{"formula": "Ta(CH₃) adsorbed on an aluminum-terminated Al₃Ta(110) slab precovered with 17.9 tantalum atoms per nm²", "case": "A = 1.4 nm²", "xc": "rev-vdW-DF2", "remark": "the surface itself rearranges; the layer rearranges into a lower form than its reference", "shortest Ta_ads–Ta_surf distance [Å]": 2.68, "closest C(ads)–Ta(surf) contact [Å]": 2.29, "Ta–C bond distance in the adsorbate [Å]": 2.43, "longest intra-adsorbate C-H bond length [Å]": 1.12}